* AlCl3 adsorbed on α-quartz SiO2(10-10) with 7.6 vicinal silanols per nm², coverage 0.76 per nm², intact: r²SCAN+rVV10 shortest adsorbate–surface Al–O distance 1.85 Å, shortest O-H···Cl hydrogen bond length, from surface H to acceptor Cl 2.23 Å, maximum change in Al–Cl bond length upon adsorption 0.064 Å
* AlMe2(OiPr) adsorbed on amorphous Al2O3 with 7.2 OH per nm², coverage 0.90 per nm², intact: r²SCAN+rVV10 (remark: one small patch, and a learned potential made the glass; the surface is metastable, as it has a lower form; a bond of the surface opens) shortest adsorbate–surface Al–O distance 1.90 Å, shortest adsorbate–surface O–Al distance 1.88 Å, maximum change in Al–O bond length upon adsorption 0.188 Å, maximum change in C–O bond length upon adsorption 0.042 Å, maximum change in Al–C bond length upon adsorption 0.027 Å